RhBi₃ (No. 62) by r²SCAN+rVV10 → wavelength at the reflectance minimum 440 nm, R at the reflectance dip 55 %
Ba₂Pd₄InSn (No. 164) by r²SCAN → stiffness matrix element C11 119 GPa, stiffness matrix element C12 53.0 GPa, stiffness matrix element C13 25.2 GPa, stiffness matrix element C33 77.1 GPa, stiffness matrix element C44 13.3 GPa, stiffness matrix element C14 0.9 GPa
Cu2ZnMnS4 (I-42m) by r²SCAN → volume per atom 18.6 Å^3/atom
Ca₃(AsO₄)₂ (No. 166) by r²SCAN → m_e* 0.46 m_0